1. tetragonal cesium cadmium lead bromide Cs2CdPbBr6 (P4/mmm), +3% biaxial strain in the (100) plane, other dimensions held: PBEsol E_strain 11.14 meV per atom, mean in-plane stress σ∥ (positive = tensile) 1.501 GPa
2. WCrSi4 (Cmmm), -1.6% biaxial strain in the (001) plane: LDA (remark: doubtful) E_strain 12.14 meV per atom
3. La2MnFeO6 (R-3), +1% uniaxial strain along [0001]: PET-OMat-S (machine-learned potential) (remark: not the ground state) E_strain 0.747 meV per atom, tension-positive uniaxial stress 1.925 GPa
4. Zr2Al3C4 (P63/mmc), -2% biaxial strain in the (11-20) plane: SevenNet-l3i5 (machine-learned potential) E_strain 11.57 meV per atom, mean in-plane stress σ∥ (positive = tensile) -7.830 GPa
5. W2Mo2S3Se5 (P3m1), -1.6% biaxial strain in the (0001) plane: PBE+D3(BJ) E_strain 7.754 meV per atom, mean in-plane stress σ∥ (positive = tensile) -4.179 GPa
6. monoclinic SiGeO4 (P21), -1.5% biaxial strain in the (001) plane: PBE E_strain 1.095 meV per atom, mean in-plane stress σ∥ (positive = tensile) -0.640 GPa
7. hexagonal hafnium rhodium germanide HfRhGe (P-62m), -3% biaxial strain in the (10-10) plane: PET-OMat-S (machine-learned potential) E_strain 25.99 meV per atom, mean in-plane stress σ∥ (positive = tensile) -8.683 GPa
8. tungsten molybdenum sulfide WMoS4, 2D sheet, +0.8% uniaxial strain along a shortest lattice vector: revPBE E_strain 0.643 meV per atom, 2D uniaxial stress σ (positive in tension) 0.981 N/m
9. orthorhombic MgZn2SeTe2 (Imm2), -2.4% biaxial strain in the (001) plane: PET-OMat-S+D3(BJ) (machine-learned potential) E_strain 5.707 meV per atom, mean in-plane stress σ∥ (positive = tensile) -1.413 GPa
10. monoclinic Nb4As3P (C2), -0.8% biaxial strain in the (010) plane: r2SCAN E_strain 2.520 meV per atom, mean in-plane stress σ∥ (positive = tensile) -2.796 GPa
11. Ge4OS3 (Pm), -0.8% uniaxial strain along [010]: rev-vdW-DF2 E_strain 0.269 meV per atom, tension-positive uniaxial stress -0.575 GPa
12. orthorhombic hafnium titanium oxide HfTi3O8 (Cmmm), +1.5% uniaxial strain along [010]: PET-OMat-S (machine-learned potential) E_strain 2.872 meV per atom, tension-positive uniaxial stress 5.405 GPa